SiSn (#44), (010) surface, 3.7 Å film, hydrogen-capped | PBE | E_vac − E_CBM: 3.40 eV